Computed values

When the (10-11) surface of Y3Se2 [R-3c] (11.3 Å film) is calculated with HISS (remark: doubtful: it includes the strain energy of another functional's geometry), the γ_surf is 0.82 J/m².